DFT results

Im-3m Na(100) contact to R-3m CuCrO2(1-102)
functional: r²SCAN+rVV10 with HSE06 band edges
remark: this method failed a lab check: a barrier's change between two metals on one substrate
n-type Schottky barrier height: 1.43 eV
p-type Schottky barrier height: 1.83 eV

P63/mmc NbSe2(0001) on P-3c1 Mg4Nb2O9(0001)
functional: r²SCAN+rVV10 with HSE06 band edges
remark: this method failed a lab check: a barrier's change between two metals on one substrate
n-type Schottky barrier height: 4.35 eV
p-type Schottky barrier height: 0.893 eV

Pt(001) coating on Ta2O5(111)
functional: r²SCAN+rVV10 with HSE06 band edges
n-type Schottky barrier height: 1.73 eV
experiment: Pt on Ta2O5: Schottky barrier for electrons = 0.7 eV (film, in Pt/Ta2O5/HfO2-x/Ti memristor stack)

monolayer GaSe on ZrSiSe
functional: r²SCAN+rVV10 with HSE06 band edges
remark: this method failed a lab check: a barrier's change between two contacts, against spectra
n-type Schottky barrier height: 1.60 eV
p-type Schottky barrier height: 1.39 eV

Cu(001) coating on MgF2(110)
functional: r²SCAN+rVV10 with HSE06 band edges
n-type Schottky barrier height: 2.79 eV

Im-3m Na(111) on P-3m1 HfSe2(0001)
functional: r²SCAN+rVV10 with HSE06 band edges
remark: this method failed a lab check: a barrier's change between two metals on one substrate
n-type Schottky barrier height: 0.147 eV
p-type Schottky barrier height: 0.852 eV

Fm-3m PaN(110) contact to Pnma LaLuO3(001)
functional: r²SCAN+rVV10 with HSE06 band edges
remark: this method failed a lab check: a barrier's change between two metals on one substrate
n-type Schottky barrier height: 2.25 eV
p-type Schottky barrier height: 4.31 eV

P63/mmc AlTi4N3(0001) contact to P4/nmm ThOTe(001), fit 2
functional: r²SCAN+rVV10 with HSE06 band edges
remark: this method failed a lab check: a barrier's change between two metals on one substrate
n-type Schottky barrier height: -0.247 eV
p-type Schottky barrier height: 0.789 eV

Fm-3m Al(110) contact to F-43m CdTe(110)
functional: r²SCAN+rVV10 with HSE06 band edges
remark: this method failed a lab check: a barrier's change between two metals on one substrate
n-type Schottky barrier height: 0.232 eV
p-type Schottky barrier height: 1.06 eV
experiment: Al on CdTe: Schottky barrier for electrons = 0.76 eV (300 K, n-type, highest reported value), Schottky barrier for holes = 0.68 eV (interface Fermi level relative to valence band maximum)

CdTe(001) covered by Ti
functional: r²SCAN with HSE06 band edges
remark: this method failed a lab check: a barrier's change between two contacts on one III–V crystal; this method failed a lab check: a barrier's change between two nitrides or other such compounds on Si or Ge
n-type Schottky barrier height: 0.256 eV
p-type Schottky barrier height: 0.987 eV
experiment: Ti on CdTe: Schottky barrier for holes = 1.15 eV

a-InPO4/GaN stack
functional: r²SCAN with hybrid band edges
remark: a learned potential made the glass; this method failed a lab check: barrier for electrons
CBM of InPO4 relative to GaN: 0.870 eV

P4/mmm NbIr(101) contact to Fm-3m MgO(100)
functional: r²SCAN+rVV10 with HSE06 band edges
remark: this method failed a lab check: a barrier's change between two metals on one substrate
n-type Schottky barrier height: 2.66 eV
p-type Schottky barrier height: 4.03 eV